Calculated properties

We ran DFT-HSE06 on tetragonal TiPt8 (space group I4/mmm) (remark: without LO-TO splitting) and found that its highest optical phonon frequency at Γ is 212 1/cm.
We ran DFT-PBEsol on triclinic Ru4Al3In9 (space group P1) (remark: without LO-TO splitting) and found that its highest optical phonon frequency at Γ is 358 1/cm.
We ran vdW-DF3-opt1 on monoclinic seleninyl fluoride (space group P21/m) (P = 4 GPa) (remark: without LO-TO splitting) and found that its highest optical phonon frequency at Γ is 992 1/cm.
We ran MACE-MPA-0 (machine-learned potential) on monoclinic Sr5MgO6 (space group C2/m) (remark: without LO-TO splitting) and found that its highest optical phonon frequency at Γ is 432 1/cm.
When tetragonal K5AuO2S (space group P4/mmm) is calculated with DFT-r2SCAN (remark: without LO-TO splitting), the highest optical phonon frequency at Γ is 612 1/cm.
We ran DFT-PBEsol on hexagonal Nb4GePN2 (space group P-6m2) (remark: without LO-TO splitting) and found that its highest optical phonon frequency at Γ is 529 1/cm.
We ran DFT-r2SCAN on tetragonal ZnPt5P (space group P4/mmm) (remark: without LO-TO splitting) and found that its highest optical phonon frequency at Γ is 337 1/cm.
We ran DFT-PBEsol on rhombohedral InGa4P2Sb3 (space group R3m) (P = 4 GPa) (remark: without LO-TO splitting) and found that its highest optical phonon frequency at Γ is 370 1/cm.